Q: What does PBEsol give for Ca<sub>3</sub>LaPd<sub>2</sub>Zn<sub>4</sub> (#5)?
A: The density of states within about 0.4 eV of the Fermi energy is 0.547 states/eV per atom, the VRH shear modulus G is 24.29 GPa, the VRH Young's modulus is 63.96 GPa, the Γ-point frequency of the computational cell's topmost phonon branch is 238.8 cm⁻¹, the E<sub>mix</sub> (ref. Ca<sub>2</sub>PdZn<sub>2</sub> and La<sub>2</sub>PdZn<sub>2</sub>, both Immm) is 4.978 meV per atom and the isotropic Poisson ratio (VRH) is 0.317.

Task: estimate the PBEsol result for ordered Sn<sub>0.25</sub>Ge<sub>0.75</sub>S<sub>2</sub> (#81) (remark: without LO-TO splitting).
Answer: maximum zone-center phonon frequency (no LO-TO splitting) 404 cm⁻¹

Q: What does HSE06 give for Cu<sub>3</sub>Ti (#221)?
A: The total magnetic moment per atom is 0.61 μB/atom.

Task: estimate the r2SCAN+D3(BJ)-ATM result for rubidium hexafluorotantalate (#225) (uniaxial strain ∥ [001]: -1%).
Answer: ε<sub>∞</sub> (isotropic average) 1.672, long-wavelength refractive index n<sub>∞</sub> averaged over polarisation directions 1.293 and n<sub>e</sub> − n<sub>o</sub> 0.001

Task: estimate the LDA result for HfS<sub>3</sub>Se<sub>5</sub>Sn<sub>3</sub> (#156) (uniaxial strain ∥ [11-20]: +1%).
Answer: strain energy per atom 0.749 meV per atom and longitudinal stress in uniaxial tension (+) or compression (−) 1.058 GPa

Q: What does GFN1-xTB (tight binding) give for B4P3Sb (Amm2) (-0.75% uniaxial strain along [001])?
A: The theoretical lowest direct bandgap is 1.144 eV.

Q: What does PBEsol give for Ca<sub>2</sub>P<sub>2</sub>Sr (#164) (remark: without LO-TO splitting)?
A: The maximum zone-center phonon frequency (no LO-TO splitting) is 264 cm⁻¹.

Task: estimate the r2SCAN+D3(BJ)-ATM result for Ba<sub>3</sub>Cu<sub>2</sub>O<sub>5</sub>S<sub>2</sub>Sc<sub>2</sub> (#139).
Answer: lowest q = 0 optical phonon frequency ν<sub>opt</sub> (minus sign if imaginary) 45.80 cm⁻¹, ε<sub>∞</sub> (isotropic average) 5.367, long-wavelength refractive index n<sub>∞</sub> averaged over polarisation directions 2.317 and n<sub>e</sub> − n<sub>o</sub> -0.111

Q: What does MS0 give for eta-AuSn<sub>4</sub> (#68) (uniaxial strain ∥ [001]: -0.8%)?
A: The density of states within about 0.2 eV of the Fermi energy is 0.422 states/eV per atom.

Q: What does PBEsol give for AlCuRh<sub>2</sub> (#225) (remark: without LO-TO splitting)?
A: The maximum zone-center phonon frequency (no LO-TO splitting) is 308 cm⁻¹.

Task: estimate the BEEF-vdW result for MoVZr<sub>2</sub> (#225) (remark: not the ground state).
Answer: bulk modulus 125 GPa

Q: What does vdW-DF3-opt2 give for ordered Si<sub>0.5</sub>Ge<sub>1.5</sub>C<sub>3</sub> (#8) (remark: doubtful: it includes the strain energy of another functional's geometry)?
A: The E<sub>mix</sub> (ref. Si<sub>2</sub>C<sub>3</sub> and Ge<sub>2</sub>C<sub>3</sub>, both C2/m) is 4.474 meV per atom.

Task: estimate the r²SCAN result for MgO<sub>3</sub>Zn<sub>2</sub> (#139) ((001) in-plane biaxial strain of +0.75%).
Answer: strain along the (001) plane normal -0.715 %

Task: estimate the r²SCAN result for MoTa<sub>2</sub>W<sub>2</sub> (#12).
Answer: density of states within about 0.2 eV of the Fermi energy 0.499 states/eV per atom

Q: What does AM05 give for CoRh<sub>4</sub> (#12)?
A: The total magnetic moment per atom is 0.37 μB/atom.

Task: estimate the rSCAN result for AlAsSeSn (#156).
Answer: CBM effective mass 0.15 m0

Task: estimate the MACE-MPA-0 (machine-learned potential) result for Na<sub>2</sub>Pd<sub>3</sub>Se<sub>4</sub> (#69).
Answer: heat of formation -0.57 eV/atom

Q: What does r²SCAN give for sphalerite-type cadmium selenide (biaxially strained by +2.4% in the (110) plane, cell otherwise fixed)?
A: The nearest-neighbor distance averaged over all atoms is 2.695 angstrom, the shortest Se–neighbor distance in the first coordination shell is 2.695 angstrom and the largest Se–ligand distance in the first coordination shell is 2.706 angstrom.

Q: What does LAK give for gallium niobate (#216) (uniaxial strain ∥ [110]: +1.5%)?
A: The strain energy per atom is 0.966 meV per atom and the longitudinal stress in uniaxial tension (+) or compression (−) is 0.750 GPa.

Task: estimate the rVV10 result for Al<sub>2</sub>Ca<sub>2</sub>Se<sub>5</sub> (#164) ((0001) in-plane biaxial strain of +1%).
Answer: theoretical band-gap energy 0.47 eV

Task: estimate the PBEsol result for AgF<sub>6</sub>HfK (#149).
Answer: mean atomic volume 18.5 Å³ per atom

Task: estimate the AM05 result for Ga<sub>2</sub>Rh<sub>3</sub>Sr (#191).
Answer: mean atomic volume 17.3 Å³ per atom

Task: estimate the evGW@r2SCAN result for ScCd3AlO6 (R3m) (at 12 GPa).
Answer: theoretical lowest direct bandgap 2.458 eV

Q: What does r²SCAN give for HgPd<sub>2</sub>Pt<sub>2</sub> (#71)?
A: The mean atomic volume is 16.0 Å³ per atom.